Computed values

Task: estimate the r²SCAN result for WNiRh₆ (space group C2/m).
Answer: orbital-resolved DOS at E_F for W 5d (eV⁻¹ per W atom) 0.64, orbital-resolved DOS at E_F for Ni 3d (eV⁻¹ per Ni atom) 1.43 and orbital-resolved DOS at E_F for Rh 4d (eV⁻¹ per Rh atom) 1.09